r²SCAN run on ClCuO₂Sr₂ (space group R-3m, no. 166) finished: highest polar longitudinal frequency = 694 cm-1